thermal ALD of RuSi on Ru/Si-terminated CsCl-type RuSi(110) from Ru(EtCp)2, then SiH3CH3, doses: 10 Pa for 2 s then 100 Pa for 10 s, with 5 s purges / a mean-field microkinetic model on r2SCAN+rVV10//rev-vdW-DF2 (worse than guessing on published processes) (remark: this model missed its lab check; growth from the precursor alone may be false; the model has no sink for the precursor's carbon, so any that stays limits growth; no growth of RuSi, with solid SiC favoured; that may be false, as this functional puts deposition too far uphill) / net growth per cycle of ruthenium at a deposition temperature of 200 °C 0.00 atoms/nm² / net growth per cycle of silicon at a deposition temperature of 200 °C 0.00 atoms/nm² / net growth per cycle of ruthenium at a deposition temperature of 300 °C 0.00 atoms/nm² / net growth per cycle of silicon at a deposition temperature of 300 °C 0.00 atoms/nm² / net growth per cycle of ruthenium at a deposition temperature of 400 °C 0.00 atoms/nm² / net growth per cycle of silicon at a deposition temperature of 400 °C 0.00 atoms/nm²
thermal ALD of ruthenium films on Ru(0001) from the diene complex Ru(dmbd)(CO)<sub>3</sub> with NH<sub>3</sub> as the second reactant, doses: 10 Pa for 2 s then 100 Pa for 10 s, with 5 s purges, dmbd: 2,3-dimethylbutadiene / a mean-field microkinetic model on r2SCAN+rVV10//rev-vdW-DF2 (worse than guessing on published processes) (remark: this model missed its lab check; the model has no sink for the precursor's carbon, so any that stays limits growth; self-limited growth, with solid C favoured) / net growth per cycle of ruthenium at a deposition temperature of 400 °C 0.50 atoms/nm²